{"compound": "VWN2", "space_group": "Pbcm, orthorhombic", "method": "r²SCAN", "theoretical density [g/cm^3]": 11.11, "energy above the lowest-energy combination of other phases [meV/atom]": 114, "cohesive energy [eV atom⁻¹]": 6.35}